Simulation summary

At the r2SCAN on HSE06 geometries level, Be on Ga's site next to Be on Ga's site in β-Ga2O3 [C2/m] (charge -1, spin 1/2, on the Ga site with 4 O at a mean 1.84 Å and the Ga site with 4 O at a mean 1.84 Å, about Cs symmetry, nucleus: O with 1 Be at 1.64 Å and 2 Ga at 1.90 to 1.93 Å, 2.7 Å from the atom with the most spin, mean of 2 alike) (remark: in a test radical the isotropic part was over 25% off the all-electron value) shows an isotropic part of the ¹⁷O hyperfine tensor of -3.42 MHz and an axial component of the ¹⁷O hyperfine tensor, (A∥ − A_iso)/2 of -5.29 MHz.